Computed values

We ran r2SCAN on amorphous Si51Ba31Ge11B7 oxide (remark: a learned potential made the glass) and found that its static dielectric constant is 7.689. When a-SiAlON (22.6 at.% Si, 16.3 at.% Al, 44 at.% O and 17.1 at.% N) is calculated with r2SCAN (remark: a learned potential made the glass), the static dielectric constant is 7.313. When amorphous As15Se51Te34 is calculated with r²SCAN+rVV10 (remark: a learned potential made the glass), the static dielectric constant is 19.6. We ran r2SCAN on a-ZrYHfON (20.1 at.% Zr, 12.5 at.% Y, 5.3 at.% Hf, 47.2 at.% O and 14.9 at.% N) (remark: a learned potential made the glass) and found that its static dielectric constant is 22.008.